When an ultrathin sheet of LiO₄I in No. 88 (2-layer) is calculated with PBE+D3(BJ), the electron band mass is 0.84 m_e.